Computed values

Calculations on CePrN2 (space group R-3m) with r²SCAN yield a minimum cerium–nitrogen bond distance d_min of 2.51 Å and a minimum praseodymium–nitrogen bond distance d_min of 2.62 Å.
With r²SCAN, we obtain for CuBr (space group P63/mmc) an average QTAIM atomic volume of Cu of 15.6 Å^3 and an average QTAIM atomic volume of Br of 29.0 Å^3.
Calculations on La2PdPt4Ga3 (space group P-4m2) with r²SCAN yield a platinum 5d occupation number per atom of 8.9, an occupied Pt 5d band centre relative to EF of -3.62 eV, a gallium 4s occupation number per atom of 1.2, an occupied Ga 4s band centre relative to EF of -6.87 eV, a gallium 4p occupation number per atom of 2.1 and an occupied Ga 4p band centre relative to EF of -3.40 eV.
With HSE, we obtain for CaY2ZrO6 (space group R3) a theoretical band gap Eg of 6.23 eV.
With r2SCAN+U, we obtain for LiPbPuBr6 (space group P-31c) a V/N of 32.8 A^3/atom.
With r2SCAN+U, we obtain for SnMoF5 (space group C2/c) an electron band mass of 0.87 m_e.
With r²SCAN, we obtain for CaFeRuB2 (space group I-4m2) an average QTAIM atomic volume of Ca of 13.8 Å^3, an average QTAIM atomic volume of Fe of 12.5 Å^3, an average QTAIM atomic volume of Ru of 18.5 Å^3 and an average QTAIM atomic volume of B of 13.6 Å^3.
With r2SCAN+rVV10, we obtain for La5AuSe8 (space group I-4) an electron effective mass in the ab plane of 0.53 m_e and a conduction-band effective mass along c of 3.5 m_e.